Calculated properties

Q: What does rev-vdW-DF2 give for CHCHC(CCH)CHC* → CHCC(CH)CHC* + CH* on Ru(10-15) (remark: this method missed its lab check)?
A: The barrier height from the adsorbed reactant to the transition state is 1.15 eV.

Q: What does r2SCAN+rVV10 give for AlMe2Cl adsorbed on bare Au(111) (coverage 0.86 per nm², intact) (remark: the real surface's reconstruction is left out)?
A: The d_min(Al_ads-Au_surf) is 2.78 angstrom, the d_min(Cl_ads-Au_surf) is 2.70 angstrom, the largest Δd(Al-Cl) on adsorption is 0.104 angstrom and the largest Δd(Al-C) on adsorption is 0.033 angstrom.

Task: estimate the r²SCAN result for an O atom (bonded to 2 Ga and 1 Zn; 2.79 Å from the defect) at interstitial H (charge -1; as H on metal; nearest metals Ga at 1.6 Å, Ga at 2.2 Å, Ga at 3.2 Å, Ga at 3.3 Å and In at 3.4 Å) in a-In–Ga–Zn–O with cation ratio In:Ga:Zn = 1:4:1 (remark: not checked against measurements; a learned potential made the glass; usually not the lowest form at this charge; includes a lasting rearrangement of the glass; without the cell's charged background, about 0.2 eV higher per unit of positive charge; with the core hole its sign may differ).
Answer: initial-state ΔBE(O 1s) vs. the O mean in the defect-free film 0.36 eV and initial-state O 1s core-level binding energy shift relative to the same atom in the defect-free structure 0.34 eV

Q: What does ωB97X-D3(BJ) give for gaseous SnCl(OH)⁻ (doublet, anion of: chloro(hydroxo)tin)?
A: The harmonic wave number ν̃ of vibration 1 of 6 in order of increasing energy is 148 cm⁻¹, the harmonic wave number ν̃ of vibration 2 of 6 in order of increasing energy is 195 cm⁻¹, the harmonic wave number ν̃ of vibration 3 of 6 in order of increasing energy is 256 cm⁻¹, the harmonic wave number ν̃ of vibration 4 of 6 in order of increasing energy is 510 cm⁻¹, the harmonic wave number ν̃ of vibration 5 of 6 in order of increasing energy is 780 cm⁻¹ and the harmonic wave number ν̃ of vibration 6 of 6 in order of increasing energy is 3877 cm⁻¹.

Task: estimate the r2SCAN+rVV10 result for cerium-doped HfO₂ in the polar Pca2_1 phase, Ce on 6.25% of cation sites ((111) film, -2% epitaxial strain, one Hf₃₀Ce₂O₆₄ SQS supercell).
Answer: theoretical density 10.513 g/cm^3 and effective phonon frequency of the polar modes 315 cm⁻¹

Q: What does rev-vdW-DF2 give for the reaction SiF2* → SiF* + F* on Si-terminated hexagonal MoSi2(10-11) (remark: this method missed its lab check)?
A: The barrier height from the adsorbed reactant to the transition state is 0.31 eV and the TS energy vs. gas-phase reactant is -1.83 eV.

Q: What does ωB97X-D3(BJ) give for the transition state of the gas-phase silylation Rh(C2H4)2Cp + SiH4 → Rh(C2H4)2(SiH3) + CpH (singlet path, step 2 of 2)?
A: The distance between the Rh and C atoms whose bond is broken in the reaction is 2.27 angstrom, the Rh–C Mayer BO (bond cleaved in the reaction) is 0.80, the distance between the H and Si atoms whose bond is broken in the reaction is 2.84 angstrom, the H–Si Mayer BO (bond cleaved in the reaction) is 0.00, the rhodium–silicon distance for the bond that the reaction forms is 2.24 angstrom and the Mayer bond order for the rhodium–silicon bond established in the course of the reaction is 1.07.

Q: What does B3LYP-D4/C-PCM with 12 explicit outer waters give for [Ni(C₆H₆O₇)(H₂O)₃](aq) (octahedral, triplet, ligand bound by 1 alcohol OH and 2 carboxyl O, protonated at carboxyl O and coordinated alcohol O; ligand, in any protonation state: citrate)?
A: The mean nickel–carboxyl oxygen bond length is 2.064 angstrom, the mean bond length from Ni to the ligand's alcohol OH is 2.102 Å, the average Ni–OH₂ bond length is 2.075 angstrom, the number of H-bonds donated to outer-shell waters is 6 and the number of H-bonds accepted from outer-shell waters is 5.

Task: estimate the RPBE//rev-vdW-DF2 result for Br* on Mo(110) with 8.0 pre-adsorbed N* per nm² (periodic surface cell of 1.12 square nanometres) (remark: the same calculation in rev-vdW-DF2 missed its lab check on clean surfaces).
Answer: E_ad (negative = bound) -2.12 eV and weakening of adsorption relative to the clean surface (positive if weaker) 1.33 eV

Task: estimate the r²SCAN result for the nearest metal to an H on metal at an O vacancy holding one H (charge +1) in InGaZnO₄ in a low-density amorphous state at 5.24 g/cm³ (remark: such values missed their lab check; a learned potential made the glass; some sites aren't minima in HSE06; some sites include a lasting rearrangement of the glass).
Answer: ⁶⁷Zn QCC magnitude (C_Q), avg. of 7 sites where the metal is Zn 19.3 MHz, smallest absolute ⁶⁷Zn NQCC (C_Q) of 7 sites with Zn in that position 12.6 MHz, largest absolute ⁶⁷Zn quadrupole coupling constant C_Q among 7 sites occupied by Zn 30.8 MHz, variability (1 SD) in the magnitude of the ⁶⁷Zn QCC (C_Q) across 7 Zn-occupied sites 6.0 MHz, average magnitude of C_Q(⁷¹Ga) over 13 such Ga sites 15.5 MHz and minimum absolute ⁷¹Ga quadrupolar coupling constant C_Q among 13 sites where that atom is Ga 4.9 MHz

Task: estimate the r2SCAN-D4//ωB97X-D3(BJ) result for gaseous Mo(allyl)2⁺ (quartet, cation of: bis(allyl)molybdenum).
Answer: ΔE_elec (doublet − quartet) 0.27 eV

Q: What does HSE06-D3(BJ)//r2SCAN+rVV10 give for the reaction Hf* + 4 F* + pyridine(g) → Hf vacancy + HfF4(py)(g) (py = pyridine) at a top Hf atom (originally bonded to 6 F) on (100) facet of HfF₄ (in-plane supercell area: 1.52 nm2) (remark: not checked against measurements)?
A: The ΔE_overall per atom removed is 2.11 eV.

Task: estimate the PBEsol result for AuGa2 (Fm-3m).
Answer: cell length a 6.0855 angstrom
Measurements on it find a = 6.095 Å (cubic).

Task: estimate the B2GP-PLYP-D3(BJ)//ωB97X-D3(BJ) result for gaseous MnOF2 (name: difluorooxomanganese) (remark: not checked against measurements; the double hybrid and the other functionals disagree; spin-contaminated).
Answer: EA_v 2.88 eV

Task: estimate the optB88-vdW//rev-vdW-DF2 result for SiI₃OC(CH₃)(CHC(CH₃)(O))_ads → acac_ads + SiI₃_ads on IrSi(011) (Si termination, b < a < c) (acac: acetylacetonate) (remark: not checked against measurements; a lower, chelated state may have been missed).
Answer: Δ_rE for separately adsorbed species -0.71 eV

Task: estimate the HSE06 on r2SCAN geometries result for an O atom (neighbours Ga at 1.86 Å (which has 4 O), Zn at 1.96 Å (4 O), Zn at 1.97 Å (4 O), Zn at 2.49 Å (5 O); 2.42 Å from the defect) at an O vacancy (charge +1; the missing O was bonded to 2 Ga and 1 Zn; nearest metals Zn at 1.8 Å, Ga at 1.9 Å, Ga at 2.3 Å, Zn at 2.8 Å and Ga at 3.4 Å) in a-Ga-Zn-O (cation ratio Ga:Zn = 1:2) (remark: not checked against measurements; a learned potential made the glass; it may ionize in a larger cell; this form is never the stable one in HSE06).
Answer: isotropic hyperfine interaction constant of the ¹⁷O nucleus -103 MHz, smallest-magnitude ¹⁷O A-tensor principal component -86.0 MHz, principal ¹⁷O hyperfine coupling constant of intermediate magnitude -86.0 MHz and largest-magnitude principal value of the ¹⁷O hyperfine tensor -138 MHz

Task: estimate the transition-state theory on r2SCAN+rVV10 result for the reaction aniline → NHPh* + H* (by N-H scission, opening one of the surface's Si-Si bonds) on H-passivated Si(110) with a single H bonded to every outermost Si atom (1.25 nm² surface unit cell, gas-phase pressure of 10 Pa) (remark: this method missed its lab check on sticking probabilities; the product can fall back, so it assumes a further step that takes 1 s).
Answer: lg(r_net / s⁻¹) per site, competing pathways excluded, T = 150 °C -13.5, lg(r_net / s⁻¹) per site, competing pathways excluded, T = 250 °C -12.4, lg(r_net / s⁻¹) per site, competing pathways excluded, T = 350 °C -12.5 and lg(r_net / s⁻¹) per site, competing pathways excluded, T = 450 °C -12.6

Q: What does HSE06-D3(BJ)//r2SCAN+rVV10 give for the reaction O-[C4H12NSi]* + HfCp(NMe2)3 → O-Hf(C5H5)(NMe2)2* + [C4H12NSi]NMe2 (HfCp(NMe2)3 = (cyclopentadienyl)tris(dimethylamido)hafnium) at a full inhibitor layer of bis(dimethylamino)dimethylsilane (bound by SiMe2(NMe2)2 + H* → SiC4H12N* + C2H7N; 1.7 per nm²), less one molecule per cell, on amorphous HfO2 with 6.7 OH per nm² (1.19 nm² cell) (remark: not checked against measurements; from a constrained structure, not a true saddle; one patch of a glass that a learned potential made)?
A: The E_TS relative to the separated reactants is 0.55 eV and the E_TS − E_IS, with the adsorbed state as initial state (IS) is 2.25 eV.

Task: estimate the r2SCAN ΔSCF on HSE06 geometries result for an Al atom (bonded to 4 O at 1.74 to 1.82 Å; 2.5 Å from the defect's centre; 0.1 Å into the amorphous Al2O3 from the interface) at interstitial H (charge +1; 1.9 Å into the amorphous SiO2 from the interface) in a stack of amorphous SiO₂ with an amorphous Al₂O₃ overlayer (remark: atoms' shifts narrowly missed their lab check; one small model of the interface; the frozen core made Al's shifts 12% off in test molecules).
Answer: ΔE_B(Al 2p) referenced to the average line position inside the a-Al₂O₃ layer without the defect 1.74 eV

Q: What does harmonic transition-state theory on RPBE//rev-vdW-DF2 give for the reaction Ti(CH3CH(CH3)O)(CH3C(CH3)O)* → Ti(CH3CH(CH3)O)* + CH3C(CH3)O* on N/Ti-terminated TiN(100)?
A: The log10 k_f(200 °C) in s⁻¹ is -4.9, the log10 k_f(300 °C) in s⁻¹ is -1.6, the log10 k_f(400 °C) in s⁻¹ is 0.7 and the 300 °C reverse rate constant per site at unit coverages, log10(k/s⁻¹) is 13.1.

Q: What does harmonic transition-state theory on RPBE//rev-vdW-DF2 give for Ir(211): cyclo[CH₂CH₂CH₂CH₂CH₂CH₂]* → cyclo[CH₂CH₂CH₂CH₂CH₂CH]* + H* (remark: the reactant is unbound in this method, so this means little)?
A: The log10 k_f(200 °C) in s⁻¹ is 8.4, the log10 k_f(300 °C) in s⁻¹ is 9.1 and the log10 k_f(400 °C) in s⁻¹ is 9.7.

Q: What does scalar-relativistic r2SCAN give for a pair of neutral Cu and Sb atoms in vacuum (lowest potential curve found, separated-atom asymptote set to zero) (remark: not checked against measurements)?
A: The pair interaction energy at an interatomic distance of 0.7 Å is 681.8 eV, the pair interaction energy at an interatomic distance of 0.8 Å is 418.2 eV, the pair interaction energy at an interatomic distance of 0.9 Å is 261.6 eV, the pair interaction energy at an interatomic distance of 1 Å is 161.8 eV, the pair interaction energy at an interatomic distance of 1.1 Å is 99.69 eV and the pair interaction energy at an interatomic distance of 1.2 Å is 62.04 eV.

Q: What does ωB97M-V//PBE0-D3(BJ) give for the gas-phase reaction AlH2Br → AlH2 + Br (remark: not checked against measurements)?
A: The reaction enthalpy at 298 K is 431.9 kJ mol⁻¹.

Task: estimate the ωB97M-V//ωB97X-D3(BJ) result for loss of CF₃ from gas-phase Al(CF₃)Cl₂⁺ to form AlCl₂⁺ (remark: not checked against measurements).
Answer: E_diss at 0 K 0.56 eV